Simulation summary

With r2SCAN ΔSCF on r2SCAN+rVV10 geometries, we obtain for a C atom (in C12H30HfN3; bonded to 3 H and C; one of 6 alike) of the adsorbed product of the step N-H* + Hf(NEt2)4 → N-Hf(NEt2)3* + HNEt2 on β-Si3N4(0001) (6.0 NH2/nm², 6.0 NH/nm²) (θ = 0.67 nm⁻²) (remark: not checked against measurements; the product may have lower forms) a core-level C 1s binding-energy shift (relative to C bonded to 3 H and C in gaseous Hf(NEt2)4) of -1.12 eV, an initial-state part of the C 1s shift (relative to C bonded to 3 H and C in gaseous Hf(NEt2)4) of -0.48 eV and a final-state (screening) part of the C 1s shift (relative to C bonded to 3 H and C in gaseous Hf(NEt2)4) of -0.64 eV.
Calculations on a Zr atom (in C6H17N2OZr; bonded to 2 N and O, and to 2 O of the surface) of the adsorbed product of the step O-Zr(NEtMe)3* + H2O → O-Zr(NEtMe)2(OH)* + HNEtMe (earlier: Zr(NEtMe)4 binds at O-H and loses NEtMe as HNEtMe) on α-cristobalite SiO2(101) with 4.9 Q³ silanols/nm² (θ = 0.61 nm⁻²) with r2SCAN ΔSCF on r2SCAN+rVV10 geometries (remark: not checked against measurements; the product may have lower forms; less sure for a transition metal in a compound) yield a core-level Zr 3d5/2 binding-energy shift (relative to Zr bonded to 4 N in gaseous Zr(NEtMe)4) of 1.16 eV, an initial-state part of the Zr 3d5/2 shift (relative to Zr bonded to 4 N in gaseous Zr(NEtMe)4) of 1.35 eV and a final-state (screening) part of the Zr 3d5/2 shift (relative to Zr bonded to 4 N in gaseous Zr(NEtMe)4) of -0.19 eV.
With r²SCAN, we obtain for polar orthorhombic Hf0.5Zr0.5O2 (space group 29) with cation-site Al at 6.25% and compensating O vacancies on 1.56% of the O sublattice (biaxially strained (+1%) (111) film, single Hf15Zr15Al2O63 SQS, coherent polarization reversal, O-crossing path through Pbcm (cation planes traversed)) (remark: the same calculation in r2SCAN+rVV10 missed its lab check; real films switch at far lower fields) an ideal coercive field from the steepest point of the switching energy profile, forward of 17.3 MV/cm and an ideal coercive field from the steepest point of the switching energy profile, backward of 16.3 MV/cm.
With harmonic transition-state theory on rev-vdW-DF2, we obtain for *H2O → *OH + *H on Ru(0001) predosed with oxygen to 11.8 atoms nm⁻² (A = 1.02 nm²) (remark: this method missed its lab check on clean surfaces' barriers) a log10 of the site-normalized backward rate constant in s⁻¹ at unit coverages, 300 °C of 9.5 and a common logarithm of the reaction probability per surface collision from the gas phase at 300 °C, layer blocking not included of -5.6.